Calculated properties

model 2 of an O vacancy with added 2 F near the a-SiO2/a-InGaZnO4 interface, 1.3 Å into the amorphous InGaZnO4 from interface 2 | HSE06 (remark: one site in one model; a lower structure may be missing; not checked against measurements) | reaction energy for defect passivation using F2 molecules as source or sink of atoms, Fermi level at the middle of the amorphous InGaZnO4 band gap (exothermic negative) -5.08 eV | passivation reaction energy (negative if exothermic) from 2 HF, releasing H2, Fermi level at mid-gap of amorphous InGaZnO4 0.73 eV
missing O atom with F added, near the boundary of amorphous Al2O3 on amorphous InGaZnO4, 0.2 Å into the amorphous InGaZnO4 from interface 1 | HSE06 (remark: one site in one model; a lower structure may be missing; not checked against measurements) | reaction energy for defect passivation using F2 molecules as source or sink of atoms, Fermi level at the middle of the amorphous InGaZnO4 band gap (exothermic negative) -3.15 eV | energy of reaction for passivation from HF with 1/2 H2 given off, Fermi energy at midgap of amorphous InGaZnO4 (negative = exothermic) -0.24 eV